Within DFT (PBEsol), δ′-Ti2N (+1% biaxial strain in the (001) plane) is found to have a N(E) within ~0.2 eV of EF of 0.440 states/eV per atom, an E_strained − E_unstrained of 3.545 meV/atom and a direction-averaged in-plane stress σip (positive for tension) of 4.591 GPa. Within DFT (PBE), Li4RuIrO6 (C2) (+2.4% biaxial strain in the (010) plane, other dimensions held) is found to have a largest atomic spin magnetic moment of 1.653 μB, an E_strained − E_unstrained of 5.853 meV/atom and a direction-averaged in-plane stress σip (positive for tension) of 4.499 GPa. Ga5As4Sb (R3m) (+1.2% uniaxial strain along [0001]) was studied in GFN1-xTB (tight binding), where its average volume per atom equals 25 Å³/atom. TiZrN2Cl2 (Pmm2) was studied in DFT-LDA (remark: doubtful), where its electron effective mass equals 0.42 m0. Ga8IrRu2Gd3 (Immm) was studied in PBE+U, where its a-axis lattice constant equals 4.236 Å, its length of lattice vector b equals 9.793 Å and its unit-cell edge length c equals 12.61 Å. Within DFT-LDA, Al8Zn4Y (I4/mmm) (remark: doubtful: it includes the strain energy of another functional's geometry) is found to have an E_form of -0.1 eV atom⁻¹. Within DFT (PBE), Nb2TiCN2 (I4mm) (+1.6% uniaxial strain along [001], other dimensions held) is found to have a mean nearest-neighbour (NN) spacing of 2.162 Å, a shortest Nb–neighbor distance in the first coordination shell of 2.195 Å and a d_max from Nb to its first coordination shell of 2.301 Å. Within DFT (PBE), Zn6S4SeTe (P3m1) is found to have an average volume per atom of 22 Å³/atom. RbZn2BO3H2 (R32) (on the lattice of RbZn2BO3F2) was studied in SCAN, where its hole effective mass (harmonic mean over directions) equals 3.826 m0. Within DFT (PBEsol), fluorite CdF2 (Fm-3m) (-3.6% biaxial strain in the (001) plane) is found to have an E_strained − E_unstrained of 21.68 meV/atom and a direction-averaged in-plane stress σip (positive for tension) of -7.611 GPa. Within DFT (PBEsol), LiNiLa (P-62m) is found to have a calculated energy band gap of 0.0 eV. Within r2SCAN meta-GGA, TiN (remark: without LO-TO splitting) is found to have a highest phonon wavenumber at q = 0 (without LO–TO splitting) of 526 1/cm. Within DFT (PBEsol), TiCo2 (Fd-3m) (on the lattice of ZrCo2) is found to have a minimum optical phonon frequency ω_min at the Γ point (imaginary modes negative) of 65.26 1/cm. Al2Ni3 (P4/mmm) (+1.5% biaxial strain in the (001) plane) was studied in PET-OMat-S (machine-learned potential), where its average volume per atom equals 12 Å³/atom. AlRh2Ir (P4/mmm) (on the lattice of IrCo2Al) was studied in DFT (PBEsol), where its Fermi-surface average of vF equals 3.752 10⁵ m/s, its ħω_p (directional average) equals 6.609 eV, its ωp (basal plane) equals 6.827 eV, its bare c-axis plasma frequency ωp,c equals 6.148 eV, its ρ × λ (directional average) equals 5.728 10⁻¹⁶ Ω m² and its in-plane ρλ product equals 5.793 10⁻¹⁶ Ω m². Within DFT (PBE), Co5Sc2B4 (Pbam) is found to have a magnetization M of 0.0 μ_B/atom. Within DFT (PBE), TaTi2HfN4 (P3m1) is found to have an average volume per atom of 10 Å³/atom. half-Heusler BiCoHf was studied in WC, where its minimum optical phonon frequency ω_min at the Γ point (imaginary modes negative) equals 152.2 1/cm. AlB5N4P2 (Amm2) was studied in PBE+D3(BJ), where its E_form equals -0.4 eV atom⁻¹. heazlewoodite-type Ni3Se2 (-1.5% biaxial strain in the (0001) plane, other dimensions held) was studied in DFT (PBEsol) (remark: without LO-TO splitting), where its highest phonon wavenumber at q = 0 (without LO–TO splitting) equals 305 1/cm. A 2D sheet of Ga2In4Se5S (+1.5% biaxial strain in its plane) was studied in DFT (PBEsol), where its mean nearest-neighbour (NN) spacing equals 2.521 Å, its distance between the outermost atomic planes equals 5.288 Å, its shortest In–neighbor distance in the first coordination shell equals 2.546 Å and its d_max from In to its first coordination shell equals 2.764 Å. ordered Zr0.5Ti0.5Ge (Pmmn) was studied in DFT (PBEsol), where its a-axis lattice constant equals 3.786 Å, its length of lattice vector b equals 7.463 Å, its unit-cell edge length c equals 4.872 Å, its density ρ equals 6.860 g/cc and its mean nearest-neighbour (NN) spacing equals 2.645 Å. Se (P3121) (+2% uniaxial strain along [11-20]) was studied in PBE+D3(BJ) (remark: doubtful), where its mean clamped-ion dielectric constant equals 20.33 and its static refractive index n(0) averaged over directions equals 4.509. Measurements on unstrained Se (P3121) find an electronic permittivity of 13.3 (along c, 298 K, crystalline). Measurements on unstrained Se (trigonal, class 32, P3121) find a refractive index of 2.737 (single crystal, at 1150 nm, in the basal plane). S2SiO6 (P21/c) (on the lattice of Se2SiO6) was studied in DFT-LDA, where its mean nearest-neighbour (NN) spacing equals 1.576 Å and its average of the 3 shortest interatomic distances from the S site equals 1.553 Å.